Within r2SCAN+rVV10, GaSbTe₃ (P2₁/m, no. 11) is found to have a single-layer ionisation potential of 4.92 eV, a χ (monolayer) of 4.53 eV, a layer thickness between outermost atomic planes of 8.39 Å, a monolayer strain on release from the crystal of 0.0 %, a center-to-center distance between adjacent layers in the bulk of 11.39 Å and a nearest atom-pair distance across the interlayer gap of 3.91 Å.
Within r2SCAN+rVV10, GeI₂La₂ (P3̄m1, no. 164) is found to have a single-layer ionisation potential of 5.07 eV, a χ (monolayer) of 4.45 eV, a layer thickness between outermost atomic planes of 7.49 Å, a monolayer strain on release from the crystal of 0.0 %, a center-to-center distance between adjacent layers in the bulk of 10.88 Å and a nearest atom-pair distance across the interlayer gap of 4.27 Å.
Within r2SCAN+U+rVV10, I₄MnSn (C2/m, no. 12) is found to have a single-layer ionisation potential of 5.75 eV, a χ (monolayer) of 3.22 eV, a layer thickness between outermost atomic planes of 3.58 Å, a monolayer strain on release from the crystal of 0.0 %, a center-to-center distance between adjacent layers in the bulk of 6.90 Å and a nearest atom-pair distance across the interlayer gap of 4.11 Å.
Within r2SCAN+rVV10, ordered BiTe₀.₅S₂.₅ (Cmcm, no. 63) is found to have a single-layer ionisation potential of 5.89 eV, a χ (monolayer) of 4.84 eV, a layer thickness between outermost atomic planes of 5.79 Å, a center-to-center distance between adjacent layers in the bulk of 6.98 Å and a nearest atom-pair distance across the interlayer gap of 3.12 Å.
Within r2SCAN+rVV10, Li₂Sn(OH)₆·2H₂O (P2₁/c, no. 14) is found to have a single-layer ionisation potential of 6.49 eV, a χ (monolayer) of 1.56 eV, a layer thickness between outermost atomic planes of 4.16 Å, a center-to-center distance between adjacent layers in the bulk of 5.14 Å and a nearest atom-pair distance across the interlayer gap of 1.81 Å.
Cl₈Ga₂NaPa (P2/m, no. 10) was studied in r2SCAN+rVV10, where its single-layer ionisation potential equals 6.35 eV, its χ (monolayer) equals 5.33 eV, its layer thickness between outermost atomic planes equals 3.13 Å, its center-to-center distance between adjacent layers in the bulk equals 4.86 Å and its nearest atom-pair distance across the interlayer gap equals 3.21 Å.
Within r2SCAN+rVV10, TlS2O6F2 (P-3) is found to have a single-layer ionisation potential of 7.01 eV, a χ (monolayer) of 6.46 eV, a net magnetic moment of the monolayer of 1 μB per formula unit, a layer thickness between outermost atomic planes of 6.68 Å, a monolayer strain on release from the crystal of 0.2 % and a center-to-center distance between adjacent layers in the bulk of 7.16 Å.
Within r2SCAN+rVV10, Br₃ISc₂ (C2/m, no. 12) is found to have a single-layer ionisation potential of 4.11 eV, a χ (monolayer) of 3.77 eV, a net magnetic moment of the monolayer of 0.00 μB per formula unit, a layer thickness between outermost atomic planes of 3.80 Å, a monolayer strain on release from the crystal of 0.0 % and a center-to-center distance between adjacent layers in the bulk of 6.86 Å.
PtS₄Ti (C2/m, no. 12) was studied in r2SCAN+rVV10, where its single-layer ionisation potential equals 6.22 eV, its χ (monolayer) equals 5.46 eV, its layer thickness between outermost atomic planes equals 2.82 Å, its center-to-center distance between adjacent layers in the bulk equals 5.73 Å and its nearest atom-pair distance across the interlayer gap equals 3.50 Å.
Within r2SCAN+rVV10, LiPaI4 (C2/m) is found to have a single-layer ionisation potential of 4.29 eV, a χ (monolayer) of 3.73 eV, a net magnetic moment of the monolayer of 2 μB per formula unit, a layer thickness between outermost atomic planes of 3.87 Å, a center-to-center distance between adjacent layers in the bulk of 7.11 Å and a nearest atom-pair distance across the interlayer gap of 4.10 Å.
Within r2SCAN+rVV10, Br₈Cs₂Th (C2/m, no. 12) is found to have a single-layer ionisation potential of 7.32 eV, a χ (monolayer) of 4.64 eV, a layer thickness between outermost atomic planes of 3.85 Å, a center-to-center distance between adjacent layers in the bulk of 5.50 Å and a nearest atom-pair distance across the interlayer gap of 3.75 Å.
Cl₆PuSc₂ (C2/m, no. 12) was studied in r2SCAN+rVV10, where its single-layer ionisation potential equals 4.59 eV, its χ (monolayer) equals 4.08 eV, its layer thickness between outermost atomic planes equals 3.71 Å, its monolayer strain on release from the crystal equals 0.0 %, its center-to-center distance between adjacent layers in the bulk equals 6.49 Å and its nearest atom-pair distance across the interlayer gap equals 3.44 Å.
Within r2SCAN+rVV10, Sn3TeSe8 (R-3m) is found to have a single-layer ionisation potential of 5.76 eV, a χ (monolayer) of 5.19 eV, a layer thickness between outermost atomic planes of 3.22 Å, a monolayer strain on release from the crystal of -0.2 %, a center-to-center distance between adjacent layers in the bulk of 6.30 Å and a nearest atom-pair distance across the interlayer gap of 3.76 Å.
AuNbS₃ (P2₁/m, no. 11) was studied in r2SCAN+rVV10, where its single-layer ionisation potential equals 5.76 eV, its χ (monolayer) equals 5.39 eV, its layer thickness between outermost atomic planes equals 6.09 Å, its center-to-center distance between adjacent layers in the bulk equals 8.61 Å and its nearest atom-pair distance across the interlayer gap equals 3.59 Å.
Se₄UY (C2/m, no. 12) was studied in r2SCAN+rVV10, where its single-layer ionisation potential equals 6.46 eV, its χ (monolayer) equals 5.43 eV, its layer thickness between outermost atomic planes equals 3.04 Å, its center-to-center distance between adjacent layers in the bulk equals 6.13 Å and its nearest atom-pair distance across the interlayer gap equals 3.87 Å.
Within r2SCAN+rVV10, Pb2MgI6 (C2/m) is found to have a single-layer ionisation potential of 6.37 eV, a χ (monolayer) of 3.32 eV, a layer thickness between outermost atomic planes of 3.92 Å, a monolayer strain on release from the crystal of 0.0 %, a center-to-center distance between adjacent layers in the bulk of 7.06 Å and a nearest atom-pair distance across the interlayer gap of 4.15 Å.